First-principles data

wurtzite GaN:Ca (12.5% of cation sites) with compensating N vacancies (4.17% of N sites), unstressed, disorder represented by a single Ga$_{42}$Ca$_6$N$_{46}$ quasirandom cell by r2SCAN+rVV10 (remark: the gap is narrow, which makes responses unsure) -> effective polar phonon frequency perpendicular to c 482 cm⁻¹, effective polar-mode frequency along the c-axis 408 cm⁻¹
RuO$_2$(ads) → RuO(ads) + O(ads) on Ru(0001) at a CO precoverage of 3.9 nm⁻², in-plane cell area 1.02 nm² by harmonic transition-state theory on rev-vdW-DF2 (remark: this method missed its lab check on clean surfaces' barriers; any barrier to entering the layer is left out) -> log10 of the probability of reaction per impinging gas molecule at 300 °C, provided the layer does not block it 0.0